Computed values

LDA run on ordered In₀.₇₅Ga₀.₂₅P₀.₅As₀.₅ [#115], Ga_As⁰ (site 3 of 3), 32-atom simulation cell, with respect to the elemental phases (remark: doubtful: it includes the strain energy of another functional's geometry) finished: E_form = 1.67 eV
BEEF-vdW run on In₅Al [#69], Al_In⁰ (10-fold site), In-rich environment, 24 atoms per supercell (remark: doubtful: it includes the strain energy of another functional's geometry) finished: E_form = -0.62 eV
PBEsol run on Ca₂PdAu₃In₂ [#156], V_Au⁰ (next to 1 Au, 4 Ca, 3 In and 3 Pd), 32-atom simulation cell, with respect to the elemental phases finished: E_form = 1.25 eV
r2SCAN+SOC run on AuCu₇Sn₈ [#10], Hᵢ⁰, 32-atom simulation cell, with respect to the elemental phases (remark: doubtful: it includes the strain energy of another functional's geometry) finished: E_form = 0.86 eV